Calculated properties

Calculations on an O atom (neighbours Ga at 1.82 Å (which has 4 O), Zn at 1.91 Å (4 O), In at 2.08 Å (4 O); 3.29 Å from the defect) at an O vacancy holding two H (charge 0; as two H on metals; the missing O was bonded to 4 Zn; nearest metals Zn at 1.8 Å, Zn at 2.1 Å, Zn at 2.4 Å, Zn at 2.8 Å and Ga at 3.4 Å) in amorphous multicomponent oxide with In, Ga and Zn cations in a mole ratio of 1:3:6 with HSE06 on r²SCAN geometries (remark: such values missed their lab check; a learned potential made the glass) yield a ¹⁷O NMR quadrupolar coupling parameter C_Q of 5.34 MHz and an asymmetry parameter η of the electric field gradient tensor of 0.13.